Calculated properties

Zr2CuZn in P4/mmm / r2SCAN / optical absorption per unit volume of a small spherical particle in water between 400 and 700 nm: 17 μm²/μm³ / optical absorption per unit volume of a small spherical particle in water between 700 and 1350 nm: 5.0 μm²/μm³
Ti2SiAs3 in P-4m2 / r2SCAN / optical absorption per unit volume of a small spherical particle in water between 400 and 700 nm: 7.9 μm²/μm³ / optical absorption per unit volume of a small spherical particle in water between 700 and 1350 nm: 3.6 μm²/μm³
Rh2TaSn in I4/mmm / r2SCAN / optical absorption per unit volume of a small spherical particle in water between 400 and 700 nm: 9.2 μm²/μm³ / optical absorption per unit volume of a small spherical particle in water between 700 and 1350 nm: 5.0 μm²/μm³
YCo4Al in P-6m2 / r2SCAN / optical absorption per unit volume of a small spherical particle in water between 400 and 700 nm: 19 μm²/μm³ / optical absorption per unit volume of a small spherical particle in water between 700 and 1350 nm: 4.3 μm²/μm³
VWFe2 in P4/mmm / r2SCAN / optical absorption per unit volume of a small spherical particle in water between 400 and 700 nm: 12 μm²/μm³ / optical absorption per unit volume of a small spherical particle in water between 700 and 1350 nm: 3.9 μm²/μm³
BaBi3 in Pm-3m / r2SCAN+rVV10 / optical absorption per unit volume of a small spherical particle in water between 400 and 700 nm: 19 μm²/μm³ / optical absorption per unit volume of a small spherical particle in water between 700 and 1350 nm: 2.9 μm²/μm³
Sr2Au4ZnGa3 in P-4m2 / r2SCAN / optical absorption per unit volume of a small spherical particle in water between 400 and 700 nm: 21 μm²/μm³ / optical absorption per unit volume of a small spherical particle in water between 700 and 1350 nm: 4.8 μm²/μm³
Sc2CuGa3 in Pmm2 / r2SCAN / optical absorption per unit volume of a small spherical particle in water between 400 and 700 nm: 16 μm²/μm³ / optical absorption per unit volume of a small spherical particle in water between 700 and 1350 nm: 5.8 μm²/μm³
Sc2Hf3ZrN6 in C2/m / r2SCAN / optical absorption per unit volume of a small spherical particle in water between 400 and 700 nm: 58 μm²/μm³ / optical absorption per unit volume of a small spherical particle in water between 700 and 1350 nm: 1.3 μm²/μm³
C (carbon) in Fmmm / r2SCAN+rVV10 / optical absorption per unit volume of a small spherical particle in water between 400 and 700 nm: 10 μm²/μm³ / optical absorption per unit volume of a small spherical particle in water between 700 and 1350 nm: 5.7 μm²/μm³
Sn5PSe4 in I4/mmm / r2SCAN+rVV10 / optical absorption per unit volume of a small spherical particle in water between 400 and 700 nm: 8.6 μm²/μm³ / optical absorption per unit volume of a small spherical particle in water between 700 and 1350 nm: 2.9 μm²/μm³
BaSrZrNbO6 in F-43m / r2SCAN / optical absorption per unit volume of a small spherical particle in water between 400 and 700 nm: 2.6 μm²/μm³ / optical absorption per unit volume of a small spherical particle in water between 700 and 1350 nm: 34 μm²/μm³